First-principles data

- Li-Hf co-doped wurtzite AlN with 2.08% Li and 4.17% Hf on the cation sites, no applied stress, one SQS realization with cell contents Al45Hf2LiN48, uniformly poled (one domain): r2SCAN+rVV10 (remark: not checked against measurements) e33 1.72 C/m², e31 -0.63 C/m², e15 -0.31 C/m², e31,f piezoelectric coefficient of a substrate-clamped film -1.20 C/m²
- cation-deficient wurtzite ZnO with 2.08% of cation sites vacant to compensate Si on 2.08% of cation sites, no applied stress, one SQS realization with cell contents Zn46SiO48, uniformly poled (one domain): r2SCAN+rVV10 (remark: not checked against measurements) e33 1.30 C/m², e31 -0.67 C/m², e15 -0.52 C/m², e31,f piezoelectric coefficient of a substrate-clamped film -1.35 C/m²
- wurtzite Zn0.67Mg0.33O doped with Li on 4.17% of cation sites and charge-compensated by vacancies on 2.08% of the O sites, no applied stress, one SQS realization with cell contents Zn30Mg16Li2O47, uniformly poled (one domain): r2SCAN+rVV10 (remark: not checked against measurements) e33 1.49 C/m², e31 -0.63 C/m², e15 -0.45 C/m², e31,f piezoelectric coefficient of a substrate-clamped film -1.49 C/m²
- polar orthorhombic (Pca21) ZrO2 with In on 6.25% of the cation sites and compensating vacancies on 1.56% of the O sites, (111) film at 0% biaxial strain, one quasi-random Zr30In2O63 cell, single domain, axis 1 the long one and 3 along the polarization as counted from fluorite: r2SCAN (remark: not checked against measurements) e33 -1.27 C/m², e31 -1.74 C/m², e32 -1.63 C/m², e15 -0.21 C/m², e24 0.69 C/m²
- polar Pca2₁ HfO2 containing Ca on 3.12% of cation sites together with compensating O-site vacancies on 1.56% of O sites, (001)-oriented film, ε = +3% (biaxial), one Hf31CaO63 special quasirandom structure, monodomain, x1 along the long cell axis, x3 along P referenced to fluorite: LDA (remark: not checked against measurements) e33 -2.29 C/m², e31 -3.02 C/m², e32 -1.95 C/m², e15 -0.63 C/m², e24 0.37 C/m²
- Be-Hf co-doped wurtzite AlN with 4.17% Be and 4.17% Hf on the cation sites, no applied stress, one SQS realization with cell contents Al44Be2Hf2N48, uniformly poled (one domain): LDA (remark: not checked against measurements) e33 1.79 C/m², e31 -0.66 C/m², e15 -0.34 C/m², e31,f piezoelectric coefficient of a substrate-clamped film -1.29 C/m²
- Be-Si co-doped wurtzite GaN with 12.5% Be and 12.5% Si on the cation sites, no applied stress, one SQS realization with cell contents Ga36Be6Si6N48, uniformly poled (one domain): PBEsol (remark: not checked against measurements) e33 0.58 C/m², e31 -0.38 C/m², e15 -0.25 C/m², e31,f piezoelectric coefficient of a substrate-clamped film -0.52 C/m²
- wurtzite Al0.67Sc0.33N with Si on 4.17% of the cation sites and C on 4.17% of the anion sites, stress-free, one quasi-random Al30Sc16Si2C2N46 cell, single domain: LDA (remark: not checked against measurements) e33 2.81 C/m², e31 -0.82 C/m², e15 -0.26 C/m², e31,f piezoelectric coefficient of a substrate-clamped film -2.76 C/m²